- α-NbO2 in I41/a, interstitial Cu: DFT (r2SCAN) (remark: may include the filling of a band) interstitial copper binding energy -2.91 eV
- Ba$_{2}$CdSe$_{3}$ in #62: the study of doping limits (r2SCAN+rVV10, against HSE06's band edges) n-type pinning energy below the CBM 0.24 eV, p-type doping limit above the VBM -0.26 eV, lower of the n-type and p-type doping limits -0.26 eV
- triclinic bismuth tantalate, (010) surface plane: DFT (r2SCAN) IP 5.8 eV
- magnesium selenate in #63: DFT (r2SCAN) atomic volume 12 Å³/atom
- PtSiSb in Pbca: hybrid DFT (HSE06) calculated smallest direct band-gap energy E$_{g}$,dir 0.59 eV
- germanium(IV) sulfide in #14, (100) surface plane: r2SCAN+rVV10 γ$_{surf}$ 0.1 J/m²
- CoAg24Sn7 in Imm2: DFT (r2SCAN) ρ 9.76 g/cm3, decomposition energy (negative if stable) 66 meV atom⁻¹, cohesive energy 2.95 eV/atom, Fermi-level density of states 0.29 per eV per atom
- Cu2In2SeS3 in C2: r2SCAN+rVV10 E$_{form}$ -0.6 eV/atom
- Ga$_{2}$ZrI$_{6}$ in #148: r2SCAN+D4 shear modulus G 7 GPa, Young's modulus E 18 GPa
- BaMg$_{7}$Zn$_{4}$O$_{12}$ in #156, (01-11) surface plane: DFT (r2SCAN) (remark: perhaps lowered by a distortion) γ$_{surf}$ 0.5 J/m²
- Al₂Au₂Nd in P4/nmm, No. 129, (001) surface: DFT (r2SCAN) γ$_{surf}$ 1.4 J/m²
- Tl$_{2}$CdGeTe$_{4}$ in #121, (110) surface plane: r2SCAN+rVV10 γ$_{surf}$ 0.3 J/m²